[r²SCAN+D3(BJ)] C₉H₁₁NO₃ [P1, triclinic] (remark: doubtful): electron effective mass m* = 2.61 m_e
[DFT (r2SCAN)] Nb4WCr3N4 [Amm2], +1% uniaxial strain along [100]: volume = 11.5 Å3/atom